PBEsol ΔSCF on r²SCAN+rVV10 geometries run on Ge(100)-(2×1), with one H on each dimer atom, O atom (in C4H10AlO; bonded to C and Al) of the adsorbed product of the step Ge-H* + AlMe2(OiPr) → Ge-AlMe(OiPr)* + CH4, coverage 0.78 per nm² (remark: not checked against measurements; the product may have lower forms) finished: O 1s binding energy shift relative to O bonded to C and Al in gas-phase AlMe2(OiPr) = -1.05 eV
HSE06 ΔSCF on r²SCAN+rVV10 geometries run on β-Si3N4(0001) surface with 6.0 NH2 and 6.0 NH groups per nm², C atom (in a molecule with no bond to the surface; bonded to 4 C; one of 2 alike) of intact adsorbed 2,2,6,6-tetramethyl-3,5-heptanedione (enol), coverage 0.67 per nm² (remark: its lab check passed, but had no case like this) finished: EB(C 1s) (adsorbate-free surface E_vac = 0, calibrated to one experimental line) = 290.05 eV
DFT-r2SCAN run on amorphous-phase InGaZnO4, O atom (bonded to 1 In, 1 Ga and 1 Zn; 2.53 Å from the defect) at an O vacancy holding one H (charge -1; as H on metal; the missing O was bonded to 1 In, 1 Ga and 1 Zn; nearest metals Ga at 1.7 Å, Zn at 1.7 Å, In at 2.4 Å, Ga at 2.6 Å and In at 2.9 Å) (remark: such values missed their lab check; a learned potential made the glass; it may ionize in a larger cell; metals trap two of the electrons, and in HSE06 such forms are almost never as stable as charge +1) finished: ¹⁷O quadrupolar coupling constant C_Q = 4.71 MHz, quadrupole asymmetry parameter η = 0.69
DFT-r2SCAN run on 4H-silicon carbide, magnesium replacing silicon neighboring interstitial carbon, 4H polytype, charge +1, Cs symmetry, local vibrational mode: the 3rd highest of 8, mostly of atoms other than the defect's C and Mg (remark: may lie within the host's longitudinal optical band) finished: vibrational frequency in the harmonic approximation = 983 cm^-1